Calculations on rhombohedral Na2CdMnCl6 (R3) with PBEsol+SOC yield a net moment of 0.5 μB per atom.
With DFT-HSE06, we obtain for tetragonal Ti3Mo4 (I4/mmm) (at a pressure of 10 GPa) a density of states within about 0.2 eV of the Fermi level of 0.743 states/eV per atom.